Li2RuF6 in P42/mnm by r²SCAN → E_f -2.6 eV per atom
HgF2 in Pmm2 by r²SCAN → E_f -1.5 eV per atom [experimental value: HgF2 (cubic, Fm-3m): formation enthalpy = -422.6 kJ/mol (298 K)]
YBiTeSe2 in R3m by r2SCAN+rVV10 → E_f -1.2 eV per atom
Cs2Sc2Sn3O10 in C2/m by r²SCAN → E_f -2.4 eV per atom
BaInSn in Pnma by r²SCAN → E_f -0.6 eV per atom
CeIrAl in Pnma by r²SCAN → E_f -0.9 eV per atom
NaF(BF4) in P-1 by r²SCAN → E_f -2.7 eV per atom
Y4Mn5Al3 in C2/m by r2SCAN+rVV10 → E_f -0.3 eV per atom
Ba2Mn2O5 in I4/mmm by r2SCAN+U → E_f -2.5 eV per atom
Li4Mn2Sb3 in Cmc21 by r²SCAN → E_f -0.5 eV per atom
BeCr2S4 in Fd-3m by r²SCAN → E_f -1.1 eV per atom
AgCd2InSe4 in I-4 by GGA-PBEsol → E_f -0.5 eV per atom